tetragonal Ir$_2$RhZn intermetallic [I$\bar{4}$m2, no. 119] by PBEsol → bulk modulus 288 GPa